rev-vdW-DF2 predicts that the band of the antisymmetric Si-O stretch of OH bonded to Si (mixed with the bend of OH bonded to Si; one mode per cell) at the reacting site after the step O-H* + SiMe3Cl → O-SiMe3* + HCl on amorphous SiO2 with 4.1 OH per nm² (1.5 nm² cell) (remark: not checked against measurements; one small patch, and a learned potential made the glass; the product may have lower forms) has an IR intensity per cell with the field normal to the surface of 8.7 km/mol.